Formula  Space group  System  Method  Remark  Valence band maximum below the vacuum level [eV]  observed
orthorhombic magnesium titanium nitride MgTiN2(001)  Pnma  7.1 Å film  PBE+rVV10L  -  4.42  -
LiSbSe2  -  S_{Se} center (6-fold site) in a sheet, 1 in 16  PBE+D3(BJ)  -  4.53  -
tetragonal CaHBr  P4/nmm  2D sheet, 2 layers  PBE+D3(BJ)  -  6.87  -
tetragonal Ga3As2Sb(100)  I-4m2  6.2 Å film  HSE06  -  4.97  -
orthorhombic hafnium titanium oxide Hf3TiO8(001)  Immm  10.0 Å film  HSEsol  -  7.96  -
orthorhombic Li2GeO3(100)  Cmc21  9.6 Å film  HSE06@PBE  -  7.53  -
trigonal GeSi4C(11-20)  P3m1  3.6 Å film  r2SCAN  -  5.13  -
bridgmanite (MgSiO3)  -  (001) slab, 4.7 Å film  LDA  -  6.32  -
trigonal InGa2As2Sb(11-20)  P3m1  4.3 Å film  r2SCAN  -  5.34  -
trirutile-type MgTa2O6(001)  -  9.2 Å film  PBEsol  -  7.60  -
In6Te3SeS2  -  2D sheet  PBEsol  doubtful  5.63  -
Rb2BrI  P4/mmm  (110) surface, 10.6 Å film  PBE+D4  -  5.67  -
trigonal InAl2N2As(11-20)  P3m1  7.0 Å film  r2SCAN+D3(BJ)  -  4.81  -
CdHgTe2  -  (11-20) film, about 9 Å thick ({110} on the underlying cubic axes), with S for the outermost Te  PBEsol  -  5.44  -
BP  -  (110) slab, about 10 Å thick, with N for the outermost P  PBE  -  4.92  -
rhombohedral chromium iron bromide CrFeBr6  R3  2D sheet, 2 layers  rev-vdW-DF2  not the ground state  6.50  -
γ-SnF2  P41212  (001) surface, 12.4 Å film  PBEsol  -  5.67  -
W2MoS3Se3  -  2D sheet  PBE0@PBE  doubtful  5.90  -
trigonal Zn2SSe(11-20)  P3m1  3.9 Å film  HSE06@PBE  -  6.91  -
rhombohedral Ga2SeS  R3m  2D sheet, 1 layer  optB88-vdW  doubtful  6.45  -
wurtzite CdS  P63mc  (11-20) surface, 4.2 Å film  PBE0@PBE  -  7.22  CdS (P63mc): ionisation energy = 7.21 eV
SnSi3H  -  2D sheet  HSE03  -  4.94  -
rhombohedral B2NP(11-20)  R3m  8.7 Å film  r2SCAN  -  5.01  -
AlN  F-43m  (110) surface, 18.6 Å film  LDA  -  5.81  AlN (P63mc): ionisation energy = 9.5 eV (air-exposed epitaxial film, unchanged after sputter and anneal, synchrotron ARUPS)